Calculated properties

## La3Si2 [P4/mbm, #127]
r2SCAN+rVV10 results
energy of formation: -0.71 eV/atom

## SmMgPt [P-62m, #189]
r2SCAN results
energy of formation: -0.99 eV/atom

## NaGaTe2 [I-42d, #122]
r2SCAN+rVV10 results
energy of formation: -0.69 eV/atom

## Cu2CdGeSe3S [Cm, #8]
r2SCAN results
energy of formation: -0.44 eV/atom

## CaCu2SnSe4 [I-4]
r2SCAN results
energy of formation: -0.73 eV/atom

## Cu3PO4 [P-3m1, #164]
r2SCANh results
energy of formation: -1.31 eV/atom

## Sr2ZnTeO6 [I4/m, #87]
r2SCAN results
energy of formation: -2.23 eV/atom

## SrPd2Zn2 [I4/mmm, #139]
r2SCAN results
energy of formation: -0.56 eV/atom

## CuZn2GaTe4 [I-4, #82]
r2SCAN+rVV10 results
energy of formation: -0.42 eV/atom

## SrIn2As2 [P63/mmc]
r2SCAN+rVV10 results
energy of formation: -0.80 eV/atom

## La2Au [Pnma, #62]
r2SCAN results
energy of formation: -0.63 eV/atom

## CoNi3Si4 [Pm, #6]
r2SCAN results
energy of formation: -0.47 eV/atom

## NaNd3MnTi3O12 [P1, #1]
HSE06 results
energy of formation: -3.14 eV/atom

## CuAl8W7O32 [C2, #5]
r2SCAN+U results
energy of formation: -2.59 eV/atom

## Ga2SiTe [I-42d, #122]
r2SCAN results
energy of formation: -0.20 eV/atom

## LaBi3O4Br4 [Amm2, #38]
r2SCAN+rVV10 results
energy of formation: -1.80 eV/atom